Calculated properties

| Compound | Symmetry | Method | Remark | Formation energy [eV per atom] |
|---|---|---|---|---|
| rhombohedral MgCdSTe | R3m | LDA | doubtful: it includes the strain energy of another functional's geometry | -0.77 |
| cubic PbSiO4 | F-43m | PBEsol | - | -1.51 |